Crystal; Symmetry; Functional; Hole transport effective mass at 600 K and a carrier density of 10²¹ cm⁻³ [mₑ]; p-type Seebeck coefficient S (CRTA, p = 10²¹ cm⁻³, T = 600 K) [μV K⁻¹]; n-type power factor anisotropy at 600 K (best-axis peak over worst-axis value at the same doping); Thermoelectric power factor (PF) anisotropy ratio, best/worst axis, with hole doping optimised for the best axis (T = 600 K); Complexity factor Nv*K* for n-type doping of 10²¹ carriers/cm³ at 600 K; Complexity factor Nv*K* for p-type doping of 10²¹ carriers/cm³ at 600 K
Cs3GeTe3; C2/c, No. 15; Boltzmann transport at a constant relaxation time (r2SCAN's bands fitted to HSE06's, with spin-orbit coupling); 8.90; 110; 2.6; 2.8; 0.1; 0.1
marcasite-type RuTe2; Pnnm, No. 58; Boltzmann transport at a constant relaxation time (r2SCAN's bands fitted to HSE06's, with spin-orbit coupling); 0.80; 53; 1.5; 1.6; 7.6; 1.2
P4Se3; P21/m, No. 11; Boltzmann transport at a constant relaxation time (r2SCAN's bands fitted to HSE06's, with spin-orbit coupling); 2.11; 143; 1.5; 3.2; 1.2; 1.6